| crystal | symmetry | case | experiment | functional | result |
|---|---|---|---|---|---|
| TiMnCo₄Sn₂ | P4/nmm | 2 + 2 superlattice | - | PBEsol | theoretical band gap 0.00 eV |
| Pt₂Co₃Cu₃ | R-3m | 2 + 2 superlattice | - | PBEsol | formation energy -0.06 eV per atom |
| ordered Sr₀.₅Ca₀.₅O | P-3m1 | 3 + 3 superlattice | - | PBEsol | electron effective mass 0.56 electron masses |
| NbRuO4 | Cmmm | 1 + 1 superlattice | - | vdW-DF-cx | density of states within about 0.4 eV of the Fermi level 0.711 states/eV per atom |
| Cr4BC | P4/nbm | 1 + 1 superlattice | - | r2SCAN+rVV10 | density of states within about 0.4 eV of the Fermi level 0.767 states/eV per atom |
| NbCrN | P4/nmm | - | a = 3.037, c = 7.391 Å (Z-phase) | r²SCAN | lattice constant a 3.006 Å; lattice constant c 7.360 Å; density 7.936 g/cm³; mean distance to the nearest neighbour 2.080 Å; mean distance from Cr to its nearest neighbour 2.047 Å |
| CaGeN | P4/nmm | - | - | MACE-MPA-0 (machine-learned potential) | volume 16.0 Å³ per atom |
| orthorhombic TiNiSi | - | - | - | LDA | density of states within about 0.4 eV of the Fermi level 0.554 states/eV per atom |